Simulation summary

At the rev-vdW-DF2 level, the Se_W defect in freestanding single-layer 2H-WSe₂ at +4% biaxial strain (remark: not checked against measurements) shows a formation energy when neutral (from solid Se and bcc W) of 3.40 eV, an energy of formation when neutral, tungsten-rich environment of 4.08 eV and an energy of formation when neutral, selenium-rich environment of 2.05 eV.
According to r²SCAN on HSE06 geometries, O on P's site in zinc-blende InP (space group F-43m) (charge 0, spin 1/2, about Td symmetry, nucleus: O with 4 In at 2.30 to 2.32 Å, part of the defect and with the most spin) has a ¹⁷O quadrupole coupling constant of 0.00 MHz and a Voronoi spin population of the atom of 0.091 electrons.
According to DD-PBE0, one Cl atom replacing one O atom in amorphous In-Ga-Zn oxide (In:Ga:Zn atomic ratio 2:3:1) (site-averaged) (remark: a learned potential made the glass; not checked against measurements; the sites that gave a value needn't be typical) has an incorporation energy of ½Cl₂ into the O vacancy (initial charge 0, final charge +1, Fermi energy at the CBM, negative if exothermic) of -0.94 eV and an incorporation energy of ½Cl₂ into the O vacancy (initial charge +2, final charge +1, Fermi energy at the CBM, negative if exothermic) of -2.29 eV.
At the B2GP-PLYP-D3(BJ)//ωB97X-D3(BJ) level, the gas-phase dissociation Ir(acac) → Ir + acac (acac: acetylacetonato) (remark: not checked against measurements; includes a large, rough spin-orbit shift) shows a 0 K bond dissociation energy of 3.37 eV.
According to CCSD(T)//ωB97X-D3(BJ), the ionizing collision of an electron with a free GeHBr molecule producing GeBr + H⁺ + 2e (remark: not checked against measurements) has an Eth (thermochemical, 0 K) of 16.38 eV.
At the CCSD(T)//ωB97X-D3(BJ) level, the reaction PO₂H(g) → P(O)H(g) + O(g) (remark: not checked against measurements) shows a 0 K bond dissociation energy of 5.75 eV.
At the HSE06-D3//r²SCAN+rVV10 level, SiH₄ adsorbate on a bare m-HfO₂(1̄11) slab (coverage 0.76 per nm², reacted: split into SiH3 (on O) and H (on Hf), 1 Si-H bond opened) (remark: not checked against measurements; other products may be lower) shows a reactive adsorption energy E_ads vs. gas-phase adsorbate (more negative = stronger binding) of -1.05 eV.
At the HSE06-D3(BJ)//r²SCAN+rVV10 level, the reaction Hthd → thd* + H* (by O-H scission; Hthd = 2,2,6,6-tetramethyl-3,5-heptanedione (enol)) on a-Al₂O₃ with a surface OH coverage of 7.2 per nm² (lateral cell area: 2.22 nm²) (remark: not checked against measurements; one patch of a glass that a learned potential made; the slab has a lower form) shows a reaction energy with the products still adsorbed, referenced to the separated reactants of -0.71 eV.
According to rev-vdW-DF2, cyclo[C(C(C)(CH2))CCC(CH3)(O)CHCH] adsorbed on Ru(10-11) (remark: this method missed its lab check) has a formation energy taking CH₄(g), H₂O(g) and H₂(g) as reference states of 8.67 eV.
According to harmonic transition-state theory on r²SCAN+rVV10//rev-vdW-DF2, the reaction MoH2(EtCp)2* → MoH2(cyclo[C(CH2CH2)CHCHCHCH])(EtCp)* + H* on Mo(110) (remark: the same calculation in rev-vdW-DF2 missed its lab check on barriers; it probably has a faster way to split) has a log10 k_fwd (s⁻¹) at 200 °C of 6.2, a log10 k_fwd (s⁻¹) at 300 °C of 7.2, a log10 k_fwd (s⁻¹) at 400 °C of 8.0, a log10 of the site-normalized backward rate constant in s⁻¹ at unit coverages, 300 °C of 2.1 and a base-10 logarithm of the reactive sticking coefficient at 300 °C of 0.0.
According to HSE06, Zr₂Al (space group I4/mcm, No. 140) (at the r2SCAN equilibrium geometry) has a ρ₀λ product along a (constant mean free path approximation) of 17.1 ×10⁻¹⁶ Ω m², a resistivity–mean free path product for transport along c, constant-λ approximation of 10.2 ×10⁻¹⁶ Ω m² and a ρλ (constant λ, from direction-averaged σ) of 13.9 ×10⁻¹⁶ Ω m².
At the transition-state theory on r²SCAN+rVV10 (no better than guessing on published processes) level, the initial uptake of bis(tert-butylimido)bis(dimethylamido)molybdenum after the inhibitor butanal (100 Pa; a full layer wherever it stays) on bare TiN(100) vs. amorphous Al₂O₃ (7.2 OH nm⁻²) (gas-phase precursor at a pressure of 10 Pa) (remark: this method missed its lab check on sticking probabilities; first steps on ideal surfaces, not a film's selectivity; one patch of a glass that a learned potential made; the slab has a lower form; this approach missed its lab check on selectivity; uptake on Al2O3 is rough; uptake on TiN(100) is rough) shows a log10 of the uptake rate on TiN(100) over that on Al₂O₃ at 150 °C of -57.0, a log10 of the uptake rate on TiN(100) over that on Al₂O₃ at 250 °C of -48.2 and a log10 of the uptake rate on TiN(100) over that on Al₂O₃ at 350 °C of -41.7.
According to HSE06 on r²SCAN+rVV10 geometries, wurtzite AlN with In on 8.33% of the cation sites ((0001) film at +2% biaxial strain, one quasi-random Al44In4N48 cell, lowest unconstrained path found for polarization reversal in 48 formula units) (remark: not checked against measurements) has an activation barrier for ferroelectric switching of 82.9 meV per formula unit.
At the r²SCAN+rVV10 level, a 3-atom Ti cluster on monolayer WS2 (lowest heaped or upright form) shows a closest Ti···Ti contact within the cluster of 2.41 Å, a shortest interatomic distance to S in the surface of 2.28 Å, a cluster net charge from Bader analysis of 1.60 e, a Σm_Hirshfeld over the cluster atoms (spin only) of 3.8 Bohr magnetons and a cluster–support adhesion energy, E_adh (gas-phase cluster fixed in the adsorbed geometry as reference, positive for binding) of 3.12 eV.
According to rev-vdW-DF2//r²SCAN+rVV10, the reaction IMe → C5H7N2* + H* (by C-H scission, with the H going to the surface's N; IMe = 1,3-dimethylimidazol-2-ylidene) on clean TiN(100) surface (lateral cell area: 1.16 nm²) (remark: not checked against measurements) has a reaction energy with the products still adsorbed, referenced to the separated reactants of -0.60 eV.
At the r²SCAN level, the F-decorated interface (3.5 F/nm²) between two L1_2-phase Al₃Sc(111) crystals (stacking from bottom to top, close-packed rows parallel, leads aligned) (remark: an idealized interface) shows an average Bader charge of F atoms in the interlayer of -0.93 e, a d_min(F-Al) of 1.79 Å and a d_min(F-Sc) of 2.08 Å.
According to ωB97M-V without VV10//ωB97X-D3(BJ), gaseous CoClBr (name: bromochlorocobalt) has a permanent electric dipole moment of 0.24 D.
According to PBEsol on r²SCAN+rVV10 geometries, rock-salt MgO with 1 Ba for Mg in 16 formula units (stress-free, space group Im-3m, pseudocubic axes a ≤ b ≤ c) (remark: not checked against measurements) has an average Born effective charge of Mg along the a axis of 2.01 e, a bb component of the Born effective charge tensor averaged over Mg sites of 2.01 e, an avg. Mg Born effective charge (BEC, cc component) of 2.01 e, an average Born effective charge of Ba along the a axis of 2.64 e, a bb component of the Born effective charge tensor averaged over Ba sites of 2.64 e and an avg. Ba Born effective charge (BEC, cc component) of 2.64 e.
At the r²SCAN level, an O atom (bonded to 3 Ga; to 4 Ga without the defect; 1.96 Å from the defect) at an O vacancy (charge +2; the missing O was bonded to 3 Ga; nearest metals Ga at 1.9 Å, Ga at 2.1 Å, Ga at 2.3 Å, Ga at 3.0 Å and Ga at 3.1 Å) in amorphous Ga2O3 (remark: not checked against measurements; a learned potential made the glass; includes a lasting rearrangement of the glass; without the cell's charged background, about 0.2 eV higher per unit of positive charge; with the core hole its sign may differ) shows an O 1s binding energy shift without final-state effects, relative to the O average in the defect-free film of 0.07 eV and an O 1s binding energy shift in the initial-state approximation, relative to the same atom without the defect of -0.15 eV.
At the RPBE//rev-vdW-DF2 level, NH_ads + O_ads -> OH_ads + N_ads on NiSi₂(111) (Si-terminated) (remark: a lower minimum lies just before the saddle; the top lies below the separated reactants or products) shows an energy barrier measured from the isolated adsorbed reactants of -0.01 eV.
According to PBEsol on r²SCAN geometries, Ta-site Sn in amorphous Cu₅₀Ta₅₀ (site-averaged) (remark: the same calculation in r2SCAN missed its lab check; a learned potential made the glass; only 2 sites gave a value; sites were chosen for an easy hop of the host's atom) has an excess activation energy of vacancy-mediated hopping over Ta's own (hop barrier difference less vacancy binding) of -0.55 eV.
At the transition-state theory with Eckart tunneling on ωB97M-V//ωB97X-D3(BJ) level, the gas-phase protolysis IrCp(CO)2 + N2H4 → Ir(NH2NH)(CO)2 + CpH (remark: this method missed its lab check on rates) shows a common logarithm of the limiting high-pressure reaction probability per collision at 100 °C of -21.9, a common logarithm of the limiting high-pressure reaction probability per collision at 200 °C of -18.4, a common logarithm of the limiting high-pressure reaction probability per collision at 300 °C of -16.1 and a common logarithm of the limiting high-pressure reaction probability per collision at 400 °C of -14.4.
At the scalar-relativistic MP2 level, the isolated neutral Sc–Ta diatomic system (lowest-energy state found, zero impact parameter, as a function of c.m. collision energy) (remark: not checked against measurements; lacks spin-orbit coupling, which matters here) shows a distance of closest approach r0 at E = 100 eV of 1.056 Å.
At the RPBE//rev-vdW-DF2 level, NiCp adsorbed on Ni-terminated δ-Ni2Si(100) (axes b < a < c) (remark: the same calculation in rev-vdW-DF2 missed its lab check) shows a ΔEf (vs. Ni(s), CH₄(g), H₂(g)) of 5.76 eV.
At the r²SCAN level, a Zn atom (bonded to 5 O; 3.08 Å from the defect) at an O vacancy holding one H (charge +1; as H on metal; the missing O was bonded to 3 In and 1 Zn; nearest metals In at 2.1 Å, In at 2.3 Å, Zn at 2.4 Å, In at 2.7 Å and Zn at 3.1 Å) in amorphous In-Ga-Zn oxide (In:Ga:Zn = 4:2:3) (remark: not checked against measurements; a learned potential made the glass; without the cell's charged background, about 0.2 eV higher per unit of positive charge; with the core hole its sign may differ) shows a Zn 1s binding energy shift without final-state effects, relative to the Zn average in the defect-free film of -0.24 eV and a Zn 1s binding energy shift in the initial-state approximation, relative to the same atom without the defect of 0.06 eV.
At the a mean-field microkinetic model on optB88-vdW//rev-vdW-DF2 (worse than guessing on published processes) level, the NbSi₂ film grown by thermal ALD from sequential NbI₅ and SiH₂Cl₂ exposures, in that order, on Si-terminated NbSi₂(101̄2) (doses: 10 Pa for 2 s then 100 Pa for 10 s, with 5 s purges) (remark: this model missed its lab check; saturation is unsure, as dense layers rebuild the surface; no growth of NbSi2, with solid Nb3Cl8 favoured; that may be false, as this functional puts deposition too far uphill; not yet steady) shows a net growth per cycle (GPC) of Nb at 100 °C of 0.027 atoms/nm² and a net growth per cycle (GPC) of Si at 100 °C of -0.0084 atoms/nm².
According to r²SCAN, tetragonal (P42/nmc) Hf0.5Zr0.5O2 with Lu on 6.25% of the cation sites and compensating vacancies on 1.56% of the O sites (stress-free, one quasi-random Hf15Zr15Lu2O63 cell) (remark: the same calculation in r2SCAN+rVV10 missed its lab check) has a mean strain-clamped static permittivity, electronic plus ionic of 59.0, a smallest principal component of the clamped static dielectric tensor of 19.9, an intermediate principal low-frequency dielectric constant at constant strain, ionic plus electronic of 65.7 and an ε_max^S (static, largest principal value) of 91.2.
According to r²SCAN + SOC + Boltzmann transport with a constant mean free path, Sc₉Ni₅Ge₈ (space group Immm, No. 71) (r²SCAN geometry, a < b < c setting) (remark: the same calculation in r2SCAN missed its lab check; may not be converged; so anisotropic that a polycrystal's value can lie far from the mean) has an apparent carrier concentration from the magnitude of the mean Hall coefficient at 295 K of 2.81 ×10²² cm⁻³ and a Hall mobility per nanometre of carrier mean free path (T = 295 K) of 0.846 cm²/Vs.
At the ωB97M-V//ωB97X-D3(BJ) level, the gas-phase dissociation Mo(MeCp)2⁻ → Mo(MeCp)⁻ + MeCp (remark: not checked against measurements) shows an energy change on dissociation at 0 K of 4.94 eV.
According to ωB97M-V/C-PCM//B3LYP-D4, the aqueous cleavage of the Si-O bond of Si(OH)2(O⁻)-OSiH3 (a cluster model of SiO2 in an alkali) by HF with H3O⁺ (3 additional explicit water molecules, 1 M preassociated etchant, associative pathway) (remark: this method missed its lab check; in ωB97M-V/SMD it lies below a neighboring minimum, so is no barrier from that side) has a ΔG‡ for Si-O bond cleavage via TS3 measured from the separated reactants at 25 °C of -96.3 kJ/mol.
According to ωB97M-V/SMD//B3LYP-D4, the breaking of the Si-Si bond in SiH₂-SiH₂ by HF₂⁻ in water (amorphous silicon modeled as the ring SiH₂(SiH₂)₄) (with 3 extra explicit water molecules and 1 M etchant, via an associative route) (remark: this method missed its lab check; no saddle was found, so a constrained structure stands in for it) has a Gibbs free energy of the third transition state (Si–F bond formation with 2 H transfers) relative to the separated reactants at 25 °C of 78.3 kJ/mol.
At the transition-state theory on rev-vdW-DF2//r²SCAN+rVV10 level, the reaction triazole → C2H3N3* (with its ring open; triazole = 1,2,4-triazole) on clean (110) facet of W (surface cell area 1.13 nm², p = 10 Pa) (remark: this method missed its lab check on sticking probabilities; with estimated vibrations) shows a lg(r_net / s⁻¹) per site, competing pathways excluded, T = 150 °C of 4.5, a lg(r_net / s⁻¹) per site, competing pathways excluded, T = 250 °C of 4.4, a lg(r_net / s⁻¹) per site, competing pathways excluded, T = 350 °C of 4.4 and a lg(r_net / s⁻¹) per site, competing pathways excluded, T = 450 °C of 4.4.